Computed values

## monoclinic ZrO$_{2}$ in P2$_{1}$/c, Ir$_\text{Zr}$, spin magnetic moments of 3 and 2 μB in charge states +2 and +1, respectively
DD-r²SCAN results
remark: the spin is unsure; such values missed their lab check
E$_{rel}$ (q = +2, from the q = +1 geometry): 0.84 eV
S (q = +2, from the q = +1 geometry): 16
effective vibrational quantum ħΩ at charge +2 along the generalized coordinate Q between charge states +2 and +1: 44 meV
E$_{rel}$ (q = +1, from the q = +2 geometry): 0.89 eV
S (q = +1, from the q = +2 geometry): 18
effective vibrational quantum ħΩ at charge +1 along the generalized coordinate Q between charge states +2 and +1: 42 meV